the reaction CHOH* → HCO* + H* on Mo/Si-terminated tetragonal MoSi2(110) by rev-vdW-DF2 => length of the breaking O-H bond in the transition state 1.34 angstrom, absolute value of the transition-state imaginary frequency, frozen slab 1228 cm⁻¹, net atomic Bader charges summed over the adsorbate in the transition state -1.27 e, zero-point vibrational energy correction to the forward reaction barrier -0.17 eV
H2O* → OH* + H* on the Al-terminated NiAl(100) surface by rev-vdW-DF2 => length of the breaking O-H bond in the transition state 1.28 angstrom, absolute value of the transition-state imaginary frequency, frozen slab 1350 cm⁻¹, net atomic Bader charges summed over the adsorbate in the transition state -0.74 e, zero-point vibrational energy correction to the forward reaction barrier -0.17 eV